Computed values

At the LDA level, MoSi2-type Au2Al (I4/mmm) (+0.5% biaxial strain in the (001) plane) shows a volume of 15.9 Å³ per atom.
According to r2SCAN+rVV10, MoSeTe (P-3m1) has a volume of 23.1 Å³ per atom.
At the LAK level, Pb3Sn3S4Se2 (P3m1, No. 156) (-1% [0001] uniaxial strain) (remark: doubtful: it relaxed to a cell whose proportions differ from the given one's by over 8%) shows a volume of 29.6 Å³ per atom.
According to r2SCAN+rVV10, Ti5Co (P4/mmm, No. 123) has a volume of 15.8 Å³ per atom.
At the LDA level, ordered Si0.5Ge0.5 (P-6m2, No. 187) shows a volume of 20.7 Å³ per atom.
According to rVV10, TiHf3SSe7 (P3m1) has a volume of 24.6 Å³ per atom.
According to WC, SrNiCu2 (R-3m, No. 166) has a volume of 18.6 Å³ per atom.
According to r2SCAN, RhNi3Al4 (Im-3m) has a volume of 12.2 Å³ per atom.
According to r2SCAN, TaVSi2SbP (P4mm, No. 99) has a volume of 15.8 Å³ per atom.
At the PBEsol level, Ti2RhAl3 (P3m1) shows a volume of 15.6 Å³ per atom.
According to EAM (force field), Pt3Pd (I4/mmm) has a volume of 14.9 Å³ per atom.
According to HSE06, AcCuF6 (C2/m, No. 12) (at a pressure of 10 GPa) has a volume of 11.8 Å³ per atom.